Calculated properties

monoclinic NiP₂SnSe₆ in C2 by vdW-DF-C09 → maximum local spin moment 1.054 μ_B
SbTaAs2Cl2 in P3m1, at 4 GPa by PBE+D3(BJ) → N(E) within ~0.2 eV of EF 0.754 states/eV per atom
α-trigermanium tetranitride, -2% (10-10) biaxial strain by DFT (PBE) → calculated band gap 2.45 eV
tetragonal strontium hafnium tin oxide (Sr₂HfSnO₆) in I4/m, -3% (001) biaxial strain by DFT (PBEsol) → strain energy per atom 24.25 meV atom⁻¹, average in-plane normal stress (+ tensile, − compressive) -9.839 GPa